Crystal, Symmetry, Functional, Remark, Formation energy [eV per atom], measured
Ca2SiTe4, I-42m, SevenNet-0 (machine-learned potential), -, -0.77, -
MgSbS2I, C2/m, vdW-DF, -, -0.99, -
SrSiF6 (strontium silicofluoride), Fm-3m, RPA@r²SCAN, -, -3.71, -
YLaIrZn, F-43m, PBEsol+SOC, -, -0.49, -
Zn6SnO8, Fm-3m, optPBE-vdW, -, -1.50, -
MgSn2S3, P-3m1, TM, -, -0.79, -
Ta3TiV2C6, P3m1, HSE, -, -0.70, -
CaInAl, P-62m, rSCAN, doubtful: it includes the strain energy of another functional's geometry, -0.37, -
Hf2TaS2Se4, P3m1, rSCAN, doubtful: it includes the strain energy of another functional's geometry, -1.40, -
LiBrF4, I-4, RPA@r²SCAN, doubtful: it includes the strain energy of another functional's geometry, -1.57, -
Cs2SrZnBi2, P-4m2, GGA-PBEsol, -, -0.47, -
CsLiO2Cl, Cm, WC, doubtful: it includes the strain energy of another functional's geometry, -1.20, -
ordered Na0.75Li0.25H, Pm-3m, GGA-PBEsol, -, -0.24, -
In3GaAlN5, Cm, r²SCAN, -, -0.46, -
Sn3Se4TeS, Cm, r²SCAN+rVV10+SOC, -, -0.40, -
BaAu2, P6/mmm, RPA@r²SCAN, -, -0.72, -
Cu2SnS3 (dicopper tin trisulfide), Imm2, SG4, -, -0.32, "Cu2SnS3 (phase not stated): formation enthalpy = -242.6 kJ/mol (298 K, EMF)"
MoZrCrRu, P4mm, r²SCAN, -, -0.02, -
ZrGeSiN4, Imma, r²SCAN, -, -0.69, -
TiPt3, I4/mmm, AM05, -, -0.83, -
tetragonal barium metatitanate, -, SOGGA, -, -3.21, formation enthalpy = -394.8 kcal/mol
Sb3GaSe4Te2, Cm, LDA, doubtful: it includes the strain energy of another functional's geometry, -0.19, -
ordered Sr0.25Ca0.75Se2, P2, PET-OMat-S (machine-learned potential), -, -1.26, -
TiTaNb2Mo4, R-3m, MS-PBEl, doubtful: it includes the strain energy of another functional's geometry, -0.12, -